Calculated properties

## Cs26Al2P6Te7 (P-3)
DFT-r2SCAN results
volume: 47.6 Å³ per atom

## IrNi2O5 (C2/c)
r2SCAN+U results
volume: 10.3 Å³ per atom

## Mo2SnO7 (Pnma)
r2SCAN+rVV10 results
density: 6.01 g/cm³
energy above competing phases: 35 meV/atom
cohesive energy: 5.58 eV/atom
states at Fermi level: 0.30 per eV per atom

## Ag3MnNO3F6 (P1), (001)-oriented surface
DFT-r2SCAN results
surface energy: 0.26 J/m²

## CdIn2P2Te (Imm2)
r2SCAN+rVV10 results
bulk modulus: 59 GPa

## molybdenum(VI) sulfide (Pc)
r2SCAN+rVV10 results
energy of formation: -0.72 eV per atom
observed: MoS3 (phase not stated): formation enthalpy -61.2 kcal/mol, or -0.663 eV/atom (298 K)

## SiTeSe (P2_1/c)
r2SCAN+rVV10 results
volume: 30.7 Å³ per atom

## NbBiSbSe6 (P2_1/m)
r2SCAN+rVV10 results
net moment: 0.00 μB per atom

## Al4B6O15 (R3)
DFT-r2SCAN results
bulk modulus: 113 GPa

## orthorhombic MnCoSi (Pnma)
DFT-r2SCAN results
bulk modulus: 168 GPa

## MoLaRaCsO6 (F-43m)
DFT-HSE06 results
net moment: 0.00 μB per atom

## RhNb2O7 (Pnma)
r2SCAN+rVV10 results
computed least direct gap: 0.11 eV

## ReTaBaKO6 (F-43m)
DFT-HSE06 results
computed least direct gap: 1.51 eV
density: 8.23 g/cm³
energy above competing phases: 32 meV/atom

## Ni2C (Pbcn)
DFT-r2SCAN results
volume: 9.2 Å³ per atom

## HfTi2O (Cmmm), (001) surface
DFT-r2SCAN results
work function: 3.65 eV

## NiSb2Te5 (P3)
r2SCAN+rVV10 results
energy of formation: -0.12 eV per atom